First-principles data

Heusler Rh2CuSn [Fm-3m]; PBEsol; electron-phonon coupling constant λ 0.100; mean free path l_e of conduction electrons at 300 K 32.71 nm
strontium calcium ruthenium hydride (SrCaRuH6) [F-43m]; QSGW; theoretical band gap 4.71 eV